DFT results

Crystal	Symmetry	System	Method	Defect formation enthalpy ΔH$_{f}$ [eV]
Sc$_{2}$InS$_{4}$	I4$_{1}$/amd, #141	neutral S vacancy defect (VS), 28-atom cell, from the pure elements	PET-MAD-S 1.6 (machine-learned potential)	2.83